LiMo2S4 (space group I4122) (wavelength: 633, thickness: 10) was studied in r²SCAN, for the best-conducting or the mean polarisation (remark: above a zero of ε1 at 0.17 eV that is too damped to count), where its lowest plasmon energy for the most conductive or the average polarisation equals 20.96 eV. YNbCo₄B₄ (space group P4/mmm) was studied in r²SCAN, for the best-conducting or the mean polarisation, where its lowest plasmon energy for the most conductive or the average polarisation equals 19.99 eV. Within r²SCAN+rVV10, for the best-conducting or the mean polarisation, ZrSCl (space group Cmcm) is found to have a lowest plasmon energy for the most conductive or the average polarisation of 2.43 eV. SrCd₆Bi (space group P4/mmm) (wavelength: 633, thickness: 10) was studied in PBE, for the best-conducting or the mean polarisation, where its lowest plasmon energy for the most conductive or the average polarisation equals 8.39 eV. Ca₃MgPt₂ (space group P2₁/m) was studied in r²SCAN+rVV10, for the best-conducting or the mean polarisation (remark: above a zero of ε1 at 2.94 eV that is too damped to count), where its lowest plasmon energy for the most conductive or the average polarisation equals 9.77 eV. LaIr2Si2 (space group I4/mmm) (wavelength: 633, thickness: 10) was studied in PBEsol, for the best-conducting or the mean polarisation, where its lowest plasmon energy for the most conductive or the average polarisation equals 15.54 eV. Within r²SCAN, for the best-conducting or the mean polarisation, Li₁₅Cu₈Sn₆ (space group R3̄m) is found to have a lowest plasmon energy for the most conductive or the average polarisation of 2.48 eV. NaPtSb (space group F4̄3m) was studied in r²SCAN, for the best-conducting or the mean polarisation, where its lowest plasmon energy for the most conductive or the average polarisation equals 12.30 eV.